Simulation summary

rhombohedral Al4AsSb3 in R3m, no. 160
functional: MACE-MPA-0 (machine-learned potential)
elastic constant C44: 23.06 GPa
Poisson's ratio (Hill average): 0.299
Vickers hardness (empirical estimate): 3.910 GPa
longitudinal speed of sound in a polycrystal: 4.731 km/s
transverse speed of sound in a polycrystal: 2.532 km/s
elastic Debye temperature: 276.7 K

tetragonal barium lutetium fluoride BaLuF5 in P4/mmm, no. 123
functional: PET-MAD-S 1.6 (machine-learned potential)
elastic constant C44: 45.57 GPa
Poisson's ratio (Hill average): 0.275
longitudinal speed of sound in a polycrystal: 4.819 km/s
transverse speed of sound in a polycrystal: 2.686 km/s
elastic Debye temperature: 371.9 K

hexagonal In5C3N in P63mc, no. 186
functional: GGA-PBEsol
elastic constant C44: 50.54 GPa
Poisson's ratio (Hill average): 0.295
longitudinal speed of sound in a polycrystal: 5.094 km/s
transverse speed of sound in a polycrystal: 2.745 km/s
elastic Debye temperature: 358.4 K

KBrF2 in P63/mmc
functional: GGA-PBEsol
elastic constant C44: -1.15 GPa